compound, system, functional, remark, "Al 2p XPS peak position in binding energy (E_F = 0, calibrated to one measured peak) [eV]"
amorphous Al2O3 sandwiched between TiN(001) electrodes with 5.2 additional O atoms/nm², Al atom (bonded to 5 O at 1.76 to 2.00 Å; 2.2 Å from the defect's centre; 4.0 Å into the amorphous Al2O3 from the electrode's outer plane) at an O vacancy (3.9 Å into the amorphous Al2O3 from the electrode's outer plane) in a stack, LAK ΔSCF on r2SCAN geometries, "atoms' shifts narrowly missed their lab check; one small model of the interface; the stack has a lower, rebuilt form; the oxide's binding energies are probably too high", 74.54
amorphous Al2O3 sandwiched between two W(110) electrodes, Al atom (bonded to 4 O at 1.76 to 1.79 Å; 5.3 Å into the amorphous Al2O3 from the electrode's outer plane) in a stack, r2SCAN ΔSCF, "atoms' shifts narrowly missed their lab check; one small model of the interface; the stack has a lower, rebuilt form; the oxide's binding energies are probably too high", 75.46
amorphous HfO2 layer between (001)-oriented Ti3AlC electrodes, Al atom (bonded to 1 O at 1.85 Å and 7 Ti at 2.85 to 3.22 Å; in the electrode's outer plane) in a stack, LAK ΔSCF on r2SCAN geometries, atoms' shifts narrowly missed their lab check; one small model of the interface; the stack's own moments are left out, 72.89